{"formula": "substitutional titanium (Ti_In) with additional hydrogen near the a-Al2O3/a-In3GaZn2O8 heterointerface", "case": "2.3 Å into the a-In3GaZn2O8 from interface 1", "xc": "HSE06", "remark": "one site in one model; shallow levels aren't counted", "stable charge across the gap of amorphous In3GaZn2O8 [e]": 2}
{"formula": "O-vacancy defect near the interface of an amorphous HfO2 film on amorphous In3GaZn2O8", "case": "5.1 Å into the a-HfO2 from interface 1", "xc": "HISS", "remark": "one site in one model; shallow levels aren't counted; the defect moves or rebonds away from this site; a lower structure may be missing", "stable charge across the gap of amorphous In3GaZn2O8 [e]": 2}